Compound	Symmetry	System	Functional	Remark	Electron band mass [mₑ]
Ga₂Al₃PSb₂As₂	C2	-	DFT-PBEsol	doubtful: it relaxed to a cell whose proportions differ from the given one's by over 8%	0.11
NaCuC₂	P4/mmm	-	DFT-PBEsol	-	0.33
NaLi₃O₄	C2/m	-	DFT-PBEsol	-	1.00
In₂BiSbO₈	Immm	-	rSCAN	doubtful: the gap is so narrow that the bands may be inverted	0.16
InAl₂As₃	Cc	-	DFT (r2SCAN)	-	0.10
Se₃S₅	P1	-	r2SCAN+D3(BJ)	-	0.36
RbKNaSb	F-43m	-	DFT (r2SCAN)	-	0.14
At₂Br	C2	two-dimensional (2D) nanosheet, 4 layers	HSE06+D3(BJ)	-	0.54
Pb5S2I6	C2/m	-	r2SCAN+rVV10	-	0.45
RbTlIn₂I₂Cl₂	P2/m	-	mBEEF	doubtful	0.53
MgZn7SeTe7	Pmm2	-	DFT-PBEsol	-	0.10
ScAl4N5	Immm	-	GAM	-	0.49
Nb₂Rh₂InSb	I4̄2d	-	MGGAC	doubtful	0.25
KRb3CdP2	R3m	-	SCAN+rVV10	-	0.28
Ca₂NbN₃	C2/c	-	DFT-PBEsol	-	0.49
zircon-type ScAsO₄	I4₁/amd	-	DFT-PBEsol	-	0.50